Computed values

ordered GaTe0.5Se0.5, two-dimensional (2D) nanosheet, uniaxial ΔL/L0 = +1% along the in-plane direction orthogonal to a shortest lattice vector | GGA-PBEsol (remark: doubtful) | valence band maximum below the vacuum level: 5.4 eV
magnesium chloride (MgCl2), two-dimensional (2D) nanosheet | PBE+D3(BJ) | valence band maximum below the vacuum level: 8.2 eV
ordered MoS0.5Se1.5, two-dimensional (2D) nanosheet | r²SCAN (remark: doubtful) | valence band maximum below the vacuum level: 5.5 eV
SnS, sheet, +0.75% biaxial strain in its plane | GGA-PBEsol | valence band maximum below the vacuum level: 4.5 eV
Ga3Se2S, two-dimensional (2D) nanosheet | PBE+D4 | valence band maximum below the vacuum level: 5.9 eV
AlCl3, sheet, -1% biaxial strain in its plane | GGA-PBE | valence band maximum below the vacuum level: 7.9 eV
gallium nitride (GaN), two-dimensional (2D) nanosheet | HSE06@PBE | valence band maximum below the vacuum level: 6.2 eV
ordered In0.5Al0.25Ga0.25Se0.5Te0.5, two-dimensional (2D) nanosheet | HSE06+D3(BJ) (remark: doubtful) | valence band maximum below the vacuum level: 6.1 eV
ordered Zr0.5Ti0.5SnS4, two-dimensional (2D) nanosheet, ε_biax = +3% in plane | GGA-PBE | valence band maximum below the vacuum level: 6.8 eV
SnGeS2, sheet, +0.75% uniaxial strain in its plane, at right angles to a shortest lattice vector | GGA-PBE | valence band maximum below the vacuum level: 4.8 eV
PTeAsSe2, sheet, +1.5% uniaxial strain in its plane, at right angles to a shortest lattice vector | HSE (remark: doubtful: the k-points may have missed a band edge, or a crossing of bands) | valence band maximum below the vacuum level: 5.0 eV
AlN, sheet | r2SCAN+rVV10 | valence band maximum below the vacuum level: 5.6 eV
thallium bromide (TlBr), two-dimensional (2D) nanosheet | HSE06@PBE | valence band maximum below the vacuum level: 6.1 eV
GeSSe, two-dimensional (2D) nanosheet, uniaxial ΔL/L0 = -1.2% along the in-plane direction orthogonal to a shortest lattice vector | r²SCAN (remark: doubtful) | valence band maximum below the vacuum level: 5.9 eV
ordered AlSe0.5S0.5, two-dimensional (2D) nanosheet | PBE+D3 | valence band maximum below the vacuum level: 6.0 eV
phosphorus (P), two-dimensional (2D) nanosheet | HSE06@PBE | valence band maximum below the vacuum level: 6.6 eV